{"compound": "substitutional Cu on the Ta site in amorphous Ta₃₉Al₁₄N₄₇", "system": "arithmetic mean over sites", "method": "RPBE on r2SCAN geometries", "remark": "not checked against measurements; a learned potential made the glass; some hops differ from the host atom's; sites were chosen for an easy hop of the host's atom", "binding energy with an adjacent tantalum vacancy, positive when binding is favorable [eV]": -0.45, "Q − Q_self for the vacancy hop, with Ta as the self-diffusing atom (barrier difference less binding) [eV]": -0.70}